Fe2Pd3Zn (space group P4/mmm) by LDA -> DOS within ~0.2 eV of EF 0.557 states/eV per atom, spin polarization ratio near the Fermi energy -46.55 %, largest atomic spin magnetic moment 2.780 Bohr magnetons